Calculated properties

We ran HSE06 on K2CuAuCl6 (I4/mmm) (+1.5% biaxial strain in the (001) plane) and found that its cell length a is 7.276 Å, its cell parameter along the c axis is 10.63 Å, its mass density is 3.252 g/cm³, its average distance from each atom to its closest neighbor is 2.536 Å, its smallest first-neighbour distance of potassium is 3.674 Å and its longest K bond length in the first coordination shell is 3.709 Å.
We ran AM05 on Co5Y (P6/mmm) and found that its near-Fermi-level density of states (DOS, window half-width ≈ 0.2 eV) is 1.512 states/eV per atom, its electron spin polarization in an energy window around EF is -78.05 % and its largest atomic spin magnetic moment is 1.554 Bohr magnetons. Measurements on Co5Y (P6/mmm) find an ordered moment of 1.77 μB (CaCu5 type, for Co, 2c site, neutron diffraction).
We ran PET-OMat-S (machine-learned potential) on Cr2Ti2N3 (I4/mmm) and found that its bulk modulus K is 149 GPa.
When W2ZrTiC4 (P2/m) is calculated with r²SCAN, the calculated Eg is 0.00 eV.
When Pt7Fe2 (P-31m) is calculated with PBEsol, the calculated Eg is 0.00 eV.
When Al3IrCu2 (P4/mmm) is calculated with SCAN (remark: doubtful: it includes the strain energy of another functional's geometry), the ΔHf is -0.60 eV per atom.
We ran TASK on GaTaZrC (P63mc) and found that its near-Fermi-level density of states (DOS, window half-width ≈ 0.4 eV) is 0.282 states/eV per atom.
When NaUO3 (sodium uranate(V)) (Pm-3m) is calculated with r²SCANh, the magnetic moment is 0.20 μ_B/atom.
When In4Ni2Pt (R-3m) is calculated with SevenNet-l3i5 (machine-learned potential), the Hill shear modulus is 20.68 GPa, the E_VRH is 57.83 GPa, the C11 is 112.0 GPa, the C12 is 86.50 GPa, the C13 is 82.74 GPa and the C33 is 122.8 GPa.
We ran LDA on Cd4SSe2Te (I-4m2) and found that its near-Fermi-level density of states (DOS, window half-width ≈ 0.2 eV) is 0.354 states/eV per atom.
When ZrPt3TeSe7 (P3m1) (at 0.5 GPa) is calculated with r²SCAN+D3(BJ), the ΔV/V is -1.760 %.
When InCoMn2N (P4/mmm) ((001) plane strained biaxially by +2%, remaining dimensions unchanged) is calculated with PBEsol, the near-Fermi-level density of states (DOS, window half-width ≈ 0.2 eV) is 1.008 states/eV per atom, the electron spin polarization in an energy window around EF is -14.64 %, the largest atomic spin magnetic moment is 1.736 Bohr magnetons and the average in-plane stress (σxx + σyy)/2 (tensile > 0) is 9.419 GPa.
We ran HSE06+D3(BJ) on Sn2PtSe5S (Cm) and found that its calculated minimum direct band gap is 1.582 eV.
We ran r²SCAN on Nb2MgB6 (P6/mmm) and found that its near-Fermi-level density of states (DOS, window half-width ≈ 0.2 eV) is 0.152 states/eV per atom.
When Pt3Fe8Ni (P2/m) is calculated with HSE06, the calculated Eg is 0.00 eV.
We ran PET-OMat-S (machine-learned potential) on TaRu2Al6 (Fmmm) (remark: without LO-TO splitting) and found that its maximum zone-center phonon frequency (no LO-TO splitting) is 389 cm⁻¹.
We ran HSE06+D3 on LiO2Br (P42/ncm) (+2.4% biaxial strain in the (001) plane) (remark: doubtful: two programs disagree under rev-vdW-DF2) and found that its cell parameter along the c axis is 9.463 Å.
We ran r²SCAN on epsilon-Ti2N (P42/mnm) (+2.4% biaxial strain in the (110) plane, other dimensions held) and found that its calculated Eg is 0.00 eV.
When W4Ge3Si5 (Cm) (+3.6% biaxial strain in the (010) plane) is calculated with LAK, the near-Fermi-level density of states (DOS, window half-width ≈ 0.4 eV) is 0.151 states/eV per atom, the energy difference ΔE with respect to the unstrained lattice is 55.52 meV/atom and the average in-plane stress (σxx + σyy)/2 (tensile > 0) is 15.99 GPa.
We ran MS-PBEl on WHf6Si (Pm-3) and found that its near-Fermi-level density of states (DOS, window half-width ≈ 0.2 eV) is 1.542 states/eV per atom.
When BiScH2ClI3 (P3m1) is calculated with rVV10, the reciprocal of the direction-averaged inverse hole effective mass is 0.218 mₑ.
When Al4Ga2Sb5As (Cm) is calculated with PBEsol, the effective mass of electrons is 0.07 mₑ.
When CS2 (carbon bisulfide) (P42/mnm) (at 0.5 GPa) is calculated with r²SCAN+D3(BJ), the lowest q = 0 optical phonon frequency ν_opt (minus sign if imaginary) is 63.67 cm⁻¹.
When TaGeW2Si2 (Amm2) (at 5 GPa) is calculated with r²SCAN, the longest Ge bond length in the first coordination shell is 3.330 Å and the ΔV/V is -2.320 %.
When Zr3S3Se2Te (P3m1) is calculated with HSE06+D3(BJ) (remark: doubtful: it includes the strain energy of another functional's geometry), the ΔHf is -1.59 eV per atom.
We ran r²SCAN on Hf4C3O (R-3m) and found that its cell length a is 3.281 Å, its cell parameter along the c axis is 31.91 Å, its mass density is 12.83 g/cm³ and its average distance from each atom to its closest neighbor is 2.263 Å.
We ran LDA on an ultrathin sheet of GaB3N2P2 (+2% in-plane uniaxial strain perpendicular to the shortest lattice vector, other dimensions fixed) (remark: doubtful) and found that its electron affinity is 3.83 eV.
We ran PBEsol on WMoCa6O12 (R-3) (uniaxial [11-20] strain of +2%) (remark: doubtful) and found that its reciprocal of the direction-averaged inverse hole effective mass is 3.218 mₑ.
We ran PBEsol on In2Ga2La2O (I4/mmm) and found that its near-Fermi-level density of states (DOS, window half-width ≈ 0.2 eV) is 0.610 states/eV per atom, its Hill shear modulus is 24.94 GPa, its E_VRH is 64.05 GPa, its C11 is 74.11 GPa, its C12 is 37.12 GPa and its C13 is 28.32 GPa.
When Mn3MgSeTe3 (Amm2) (with the lattice vectors of MgZn3SeTe3) is calculated with HSE06, the magnetic moment is 1.88 μ_B/atom.
We ran r²SCAN+rVV10 on NbMnSe3 (P21/m) and found that its magnetic moment is 0.00 μ_B/atom.
When In2ZnRh4Fe (P4/mmm) is calculated with rVV10, the magnetic moment is 0.55 μ_B/atom.